Simulation summary

* Yb-substituted Pbca Hf0.5Zr0.5O2 (antipolar orthorhombic), Yb/(all cations) = 12.5%, compensating O vacancy site fraction = 3.12%, relaxed lattice parameters and positions (zero stress), one Hf14Zr14Yb4O62 SQS, no configurational averaging: GGA-PBEsol (remark: not checked against measurements; 4f levels left out) computed band gap (counting any defect levels) 3.76 eV
* Pca2₁ Hf0.5Zr0.5O2 with 6.25% Sb on cation sites, compensated by vacancies on 1.56% of O sites, zero stress, single Hf15Zr15Sb2O63 SQS cell, homogeneous polarization switching with polar and spacer layers interchanged: HSE06 on r²SCAN+rVV10 geometries (remark: another path to the same state is lower) computed band gap (at the transition state) 3.17 eV